Computed values

With r2SCAN ΔSCF, we obtain for a Zn atom (neighbours O at 1.93, 1.96 and 2.00 Å; H at 1.62 Å; nearest metal Ga at 2.95 Å; 1.62 Å from the defect) at an O vacancy holding one H (charge +1; as H on metal; the missing O was bonded to 1 Ga and 2 Zn; nearest metals Ga at 1.6 Å, Zn at 2.0 Å, Zn at 2.1 Å, Zn at 3.4 Å and Ga at 3.6 Å) in low-density non-crystalline InGaZnO4 (mass density 5.24 g/cm³) (remark: not checked against measurements; a learned potential made the glass; without the cell's charged background, about 0.2 eV higher per unit of positive charge) a Zn 2p BE shift vs. mean Zn BE of the defect-free film of 0.15 eV.